First-principles data

Crystal; Space group; Theory; Remark; Elastic constant C44 [GPa]; Poisson's ratio (Hill average); Longitudinal speed of sound in a polycrystal [km/s]; Transverse speed of sound in a polycrystal [km/s]; Elastic Debye temperature [K]
Br6LiRu; #148; DFT (PBEsol); "not the ground state; doubtful"; 11.42; 0.288; 2.885; 1.575; 181.5
La3NZn; #123; PET-OMat-S (machine-learned potential); -; 32.53; 0.262; 3.731; 2.120; 241.4
Cl6GeNa2Sr; #146; MACE-MPA-0 (machine-learned potential); -; 11.74; 0.312; 3.709; 1.937; 212.4
Ag2Ge2LaSr; #164; SevenNet-l3i5 (machine-learned potential); -; 24.40; 0.290; 3.653; 1.987; 224.8